Q: What does HSE12s give for a substitutional Cd impurity at the Bi site in triclinic Pd3Bi2MnO8 (space group P-1) (substituted fraction x = 1/4)?
A: The total spin magnetic moment of the cell is 5 Bohr magnetons and the largest atomic spin magnetic moment is 2.938 Bohr magnetons.

Q: What does DFT (PBEsol) give for a (110)-oriented tetragonal BaSr2Zn surface (space group P4mm) (thickness t = 11.4 Å) (remark: doubtful)?
A: The mean density of states in a window of roughly ±0.2 eV centred on EF is 1.270 states/eV per atom.

Task: estimate the HSE12s result for Ag substituting for Zn in Mg5Zn (space group Pmmm) (1 in 12).
Answer: mean density of states in a window of roughly ±0.4 eV centred on EF 0.351 states/eV per atom

Task: estimate the BLYP result for a (0001)-oriented rhombohedral La8Ir3 surface (space group R-3) (thickness t = 12.2 Å).
Answer: mean density of states in a window of roughly ±0.2 eV centred on EF 1.392 states/eV per atom

Task: estimate the DFT (PBEsol) result for Se substituting for S (site 4 of 4) in Sc5S7 (space group C2/m) (1 in 21).
Answer: substitution energy E_sub 0.57 eV

Q: What does r2SCAN meta-GGA give for tetragonal Ru2Rh9Pt (space group P4/mmm)?
A: The mean density of states in a window of roughly ±0.4 eV centred on EF is 1.188 states/eV per atom.

Q: What does MS-PBEl give for a (110)-oriented tetragonal Mg3HfPd4 surface (space group P4/mmm) (thickness t = 11.5 Å) (remark: doubtful: it includes the strain energy of another functional's geometry)?
A: The surface energy is 1.26 J/m².

Q: What does WC give for orthorhombic SrCaCl4 (space group Cmmm)?
A: The calculated E_gap is 5.24 eV.

Q: What does GW (G0W0@r²SCAN) give for Ga2SeS (space group Pmn21)?
A: The calculated E_gap is 2.50 eV.

Q: What does PET-MAD-S 1.6 (machine-learned potential) give for a neutral Ba vacancy (site 1 of 3) in orthorhombic Ba5Ga2Sb (space group Fmmm) (32-site supercell, all Δμ = 0 relative to the elemental phases) (remark: doubtful: it relaxed to a cell whose proportions differ from the given one's by over 8%)?
A: The ΔEf is 0.52 eV.

Q: What does HSE06 hybrid DFT give for trigonal Zr2TaC2N (space group P3m1)?
A: The mean density of states in a window of roughly ±0.2 eV centred on EF is 0.238 states/eV per atom.

Q: What does HSE06 hybrid DFT give for Si substituting for Sb (site 3 of 3) in Ga4AlAs2Sb3 (space group Cm) (1 in 9)?
A: The calculated widest DOS gap near the Fermi level EF is 1.013 eV and the calculated ε(lowest unoccupied) − ε(highest occupied) is 0.000 eV.

Task: estimate the DFT (PBEsol) result for a (100)-oriented tetragonal Pu2Rh2In surface (space group P4/mbm) (thickness t = 7.4 Å).
Answer: mean density of states in a window of roughly ±0.2 eV centred on EF 3.047 states/eV per atom, spin polarization P close to the Fermi level 80.60 % and largest atomic spin magnetic moment 4.878 Bohr magnetons

Q: What does r2SCAN meta-GGA give for Zn substituting for Bi in Ba2BiSbO6 (space group R-3) (1 in 4)?
A: The a-axis length is 5.988 Å, the cell length c is 14.61 Å, the mean dopant–neighbour distance over the 6 closest atoms is 2.206 Å and the change in average atomic volume is -3.790 %.

Task: estimate the r2SCAN meta-GGA result for a neutral Ga-on-Sb antisite defect in orthorhombic Zr5Ga2Sb (space group Fmmm) (calculated in a cell of 32 atoms).
Answer: mean density of states in a window of roughly ±0.4 eV centred on EF 1.084 states/eV per atom

Q: What does DFT (PBEsol) give for the (110) surface of MgLa2Zn (space group Fm-3m) (13.4 Å film)?
A: The work function Φ is 3.30 eV.